GGA-PBEsol predicts that a neutral arsenic monovacancy (VAs) (next to 1 Ga and 3 In) in trigonal In2GaAs2Sb [P3m1] (24-atom cell) has a density of states within about 0.4 eV of the Fermi level of 0.193 states/eV per atom.